DFT results

r2SCAN+rVV10 run on NbVTe4 (P2/m) finished: Te 5p electron count per atom (filled states) = 4.2, Te 5p-band center vs. EF (occupied states) = -2.83 eV